r2SCAN+U gives RbNp(PO4)2 in C2/m an average Rb Bader charge of 0.92 e, an average Np Bader charge of 2.90 e, an average P Bader charge of 3.86 e and an average O Bader charge of -1.44 e.
r2SCAN gives Sc2Zn15In2 in R-3m an average Sc Bader charge of 1.51 e, an average Zn Bader charge of -0.18 e and an average In Bader charge of -0.13 e.
r2SCAN predicts that TiRuSb in Pnma has an average Ti Bader charge of 1.35 e, an average Ru Bader charge of -0.87 e and an average Sb Bader charge of -0.48 e.
r2SCAN predicts that ScPd4CuGa2 in P4/mmm has an average Sc Bader charge of 1.63 e, an average Pd Bader charge of -0.66 e, an average Cu Bader charge of 0.22 e and an average Ga Bader charge of 0.39 e.
r2SCAN predicts that ZnGa2Sn2 in P4/mbm has an average Zn Bader charge of -0.03 e, an average Ga Bader charge of -0.01 e and an average Sn Bader charge of 0.02 e.
r2SCAN gives La2Ir3ZnAs4 in P-4m2 an average La Bader charge of 1.60 e, an average Ir Bader charge of -0.84 e, an average Zn Bader charge of 0.42 e and an average As Bader charge of -0.28 e.
r2SCAN+rVV10 predicts that Ti3CTe3 in P21/m has an average Ti Bader charge of 1.50 e, an average C Bader charge of -2.14 e and an average Te Bader charge of -0.79 e.
r2SCAN predicts that V5MoRu4 in P4/mmm has an average V Bader charge of 1.03 e, an average Mo Bader charge of -0.57 e and an average Ru Bader charge of -1.14 e.
r2SCAN+U gives Sr2TiTaO6 in P-1 an average Sr Bader charge of 1.63 e, an average Ti Bader charge of 2.09 e, an average Ta Bader charge of 2.96 e and an average O Bader charge of -1.38 e.
r2SCAN+rVV10 predicts that C11H9FN2O3 in P-1 has an average C Bader charge of 0.40 e, an average H Bader charge of 0.15 e, an average O Bader charge of -1.09 e, an average N Bader charge of -0.91 e and an average F Bader charge of -0.70 e.
r2SCAN+U predicts that K2MnBr2F2 in I4/mmm has an average K Bader charge of 0.85 e, an average Mn Bader charge of 1.54 e, an average Br Bader charge of -0.76 e and an average F Bader charge of -0.86 e.
r2SCAN predicts that Sc3HfIr12 in P4/mmm has an average Sc Bader charge of 1.64 e, an average Hf Bader charge of 1.90 e and an average Ir Bader charge of -0.57 e.
r2SCAN+rVV10 predicts that C10H13NO4 in P-1 has an average C Bader charge of 0.49 e, an average H Bader charge of 0.09 e, an average O Bader charge of -1.19 e and an average N Bader charge of -1.32 e.
r2SCAN predicts that Y2FeCoGe2C in Cm has an average Y Bader charge of 1.73 e, an average Fe Bader charge of 0.09 e, an average Co Bader charge of -0.15 e, an average Ge Bader charge of -0.96 e and an average C Bader charge of -1.47 e.
r2SCAN predicts that Sr2TcO3N in Cmcm has an average Sr Bader charge of 1.58 e, an average Tc Bader charge of 2.04 e, an average O Bader charge of -1.34 e and an average N Bader charge of -1.20 e.
r2SCAN gives La3Ir7Ga2 in R-3m an average La Bader charge of 1.54 e, an average Ir Bader charge of -0.81 e and an average Ga Bader charge of 0.52 e.
r2SCAN gives Ca3Zn2Ga in P4/mmm an average Ca Bader charge of 1.29 e, an average Zn Bader charge of -1.25 e and an average Ga Bader charge of -1.39 e.
r2SCAN gives Sr2Cu2S3 in C2/m an average Sr Bader charge of 1.52 e, an average Cu Bader charge of 0.38 e and an average S Bader charge of -1.27 e.
r2SCAN gives TaCuGaAl in Pmmm an average Ta Bader charge of 0.25 e, an average Cu Bader charge of -0.66 e, an average Ga Bader charge of -0.58 e and an average Al Bader charge of 0.99 e.
r2SCAN+rVV10 predicts that Rb2PaU2Se6 in C2/m has an average Rb Bader charge of 0.81 e, an average Pa Bader charge of 2.05 e, an average U Bader charge of 1.86 e and an average Se Bader charge of -1.23 e.
r2SCAN predicts that CdMnGa4S8 in P-4 has an average Cd Bader charge of 0.94 e, an average Mn Bader charge of 1.25 e, an average Ga Bader charge of 1.32 e and an average S Bader charge of -0.93 e.
r2SCAN gives MgIn in Pmma an average Mg Bader charge of 1.43 e and an average In Bader charge of -1.43 e.
r2SCAN predicts that Sc3Ni8Sb in R3m has an average Sc Bader charge of 1.53 e, an average Ni Bader charge of -0.54 e and an average Sb Bader charge of -0.23 e.
r2SCAN+rVV10 gives La5Ge2Bi2 in Cmce an average La Bader charge of 1.37 e, an average Ge Bader charge of -1.82 e and an average Bi Bader charge of -1.61 e.
r2SCAN+rVV10 predicts that KNaAl2Br8 in R-3 has an average K Bader charge of 0.90 e, an average Na Bader charge of 0.88 e, an average Al Bader charge of 2.36 e and an average Br Bader charge of -0.81 e.
r2SCAN+U predicts that KBaMnO4 in Pnma has an average K Bader charge of 0.86 e, an average Ba Bader charge of 1.64 e, an average Mn Bader charge of 1.93 e and an average O Bader charge of -1.11 e.
r2SCAN gives Dy2AlGe2 in P4/mbm an average Dy Bader charge of 1.39 e, an average Al Bader charge of 0.58 e and an average Ge Bader charge of -1.68 e.
r2SCAN+rVV10 gives Ca2SbAs2 in P4/mbm an average Ca Bader charge of 1.41 e, an average Sb Bader charge of -0.08 e and an average As Bader charge of -1.37 e.
r2SCAN predicts that SrHf4(AsO4)6 in R-3 has an average Sr Bader charge of 1.73 e, an average Hf Bader charge of 2.83 e, an average As Bader charge of 2.93 e and an average O Bader charge of -1.28 e.
r2SCAN gives YMg2Rh2 in P4/mbm an average Y Bader charge of 1.36 e, an average Mg Bader charge of 1.53 e and an average Rh Bader charge of -2.21 e.
r2SCAN+rVV10 predicts that C8H18N3OP in P-1 has an average C Bader charge of 0.13 e, an average H Bader charge of 0.08 e, an average P Bader charge of 3.68 e, an average O Bader charge of -1.54 e and an average N Bader charge of -1.55 e.
r2SCAN predicts that Ca4Pt7Ge6 in Im-3m has an average Ca Bader charge of 1.40 e, an average Pt Bader charge of -0.93 e and an average Ge Bader charge of 0.15 e.